First-principles data

intermetallic In₂Pb₇ [P3̄1m, No. 162]; SevenNet-0 (machine-learned potential); wavenumber of the lowest-lying optical phonon at the Brillouin zone centre (negative if imaginary): 15.31 1/cm
Sc3Zr3MnSb2 [P-62m], at 1 GPa; PBEsol+DMFT; largest paramagnetic-state d-shell local moment at long times: 0.630 μB; largest instantaneous d-shell moment m_inst: 2.065 μB; mass enhancement factor: 1.127
Sb4Ta2O11 [P-1]; HLE17; calculated lowest direct band-gap energy E_dir: 2.886 eV
intermetallic Ti₃ZnIn₂ [P4/mmm, No. 123]; PET-MAD-S 1.6 (machine-learned potential); G_VRH: 47.50 GPa; Young's modulus (Voigt–Reuss–Hill average): 122.3 GPa; elastic constant C11: 153.1 GPa; elastic constant C12: 53.75 GPa; elastic constant C13: 78.08 GPa; elastic constant C33: 135.8 GPa
ordered W₀.₀₆₂₅Mo₀.₉₃₇₅ [Pm3̄m, No. 221]; PET-OMAD-S (machine-learned potential); ΔH_f: 0.00 eV/atom
intermetallic Ir₂AgCuAl₂ [P4mm, No. 99]; mBEEF (remark: doubtful: it includes the strain energy of another functional's geometry); ΔH_f: -0.42 eV/atom
Ag₂I₄BrCl [Pm, No. 6]; PET-OMAD-S+D3(BJ) (machine-learned potential) (remark: without LO-TO splitting); ω_max(Γ): 208 1/cm
ThSi2-type yttrium disilicide [I4₁/amd, No. 141], +1% biaxial strain in the (110) plane; PBEsol; D(E) averaged from about 0.2 eV below to about 0.2 eV above E_F: 0.401 states/eV per atom; strain-induced change in total energy: 2.150 meV atom⁻¹; mean in-plane stress σ_∥ (positive = tensile): 1.822 GPa
Hf2Sn2SSe7 [P3m1]; rev-vdW-DF2; D_calc: 6.441 g/cc; mean nearest-neighbour (NN) spacing: 2.681 Å; lattice parameter a: 3.781 Å; unit-cell parameter c: 24.56 Å; ⟨d⟩ from the Sn site to its 6 NNs: 2.717 Å
ordered In₀.₈Ga₀.₂N [I4/m, No. 87], +0.8% uniaxial strain along [100]; HSE06; V/N: 12.0 Å3/atom
vanadium platinum boride V₃PtB₄ [Pmmm, No. 47], -1.5% biaxial strain in the (001) plane; r2SCAN; V/N: 9.3 Å3/atom
Sn₂CuTe₂F₂ [P4̄m2, No. 115]; HSE06; V/N: 21.8 Å3/atom